## α-cristobalite SiO2(101) with 4.9 single silanols per nm², band of the rock of SiH3 bonded to O (2 modes per cell) at the reacting site after the step O-H* + SiH3(NiPr2) → O-SiH3* + HNiPr2, 1.6 nm² cell
r²SCAN+rVV10 results
remark: not checked against measurements; the product may have lower forms; less sure, as it couples to atoms that were held
I_IR per cell (E ⊥ surface): 5.6 km/mol

## clean Si(111) 2×2 adatom reconstruction, band of the scissor of PH2 bonded to Si (one mode per cell) at the reacting site after the step PH3(g) → PH2* + H* (at an adatom and the nearest rest atom (bare Si and bare Si)), in-plane cell area of 1.5 nm²
GGA-PBEsol results
remark: not checked against measurements; the product may have lower forms
I_IR per cell (E ⊥ surface): 1.0 km/mol

## β-Si3N4(0001) with 6.0 NH2/nm² and 6.0 NH/nm², band of the twist of NH2 bonded to Hf and Si (the lower in wavenumber of 2 such; one mode per cell) at the reacting site after the step N-HfCl(NH2)2* + NH3 → N-Hf(NH2)3* + HCl (earlier: HfCl4 binds at N-H and loses Cl as HCl, then NH3 replaces the grafted group's Cl with NH2, releasing HCl (twice)), in-plane cell area of 1.5 nm²
GGA-PBEsol results
remark: not checked against measurements; the product may have lower forms; rough, from few k-points
total in-plane IR intensity per cell (both components added): 170 km/mol